Computed values

Formula; Space group; Functional; Frequency of the lowest Γ-point optical mode (negative values denote imaginary frequencies) [cm-1]
monoclinic Sc3MnBC3; Cm; SevenNet-0 (machine-learned potential); 139.4